We ran r2SCAN-D4//PBE0-D3(BJ) on the gas-phase reaction Pd(EtCp)2 → Pd(EtCp) + EtCp (remark: not checked against measurements; a ground state's spin is unsure) and found that its bond dissociation enthalpy at 298 K is 259.5 kJ/mol.